First-principles data

IrInBa<sub>3</sub>O<sub>3</sub> (P4/nmm)
functional: r2SCAN
magnetic moment: 0.00 μB/atom

W<sub>4</sub>VMnSe<sub>12</sub> (P1)
functional: r2SCAN+rVV10
magnetic moment: 0.01 μB/atom

Sc<sub>2</sub>Te<sub>2</sub>Se (Fddd)
functional: r2SCAN
magnetic moment: 0.00 μB/atom

PrAg16Ga8Al7Se32 (P1, No. 1)
functional: HSEsol
remark: 4f moments left out
magnetic moment: 0.00 μB/atom

PtNiCuTe<sub>3</sub> (C2/m)
functional: r2SCAN+rVV10
magnetic moment: 0.00 μB/atom

Ca2PdO3 (Immm)
functional: r2SCAN
magnetic moment: 0.00 μB/atom

Ga<sub>2</sub>ZnGeN<sub>4</sub> (I-42m)
functional: HSE06
magnetic moment: 0.00 μB/atom

Zn<sub>3</sub>Ir<sub>3</sub>Ni<sub>2</sub> (Cmmm)
functional: r2SCAN
remark: the magnetic order is undecided
magnetic moment: 0.10 μB/atom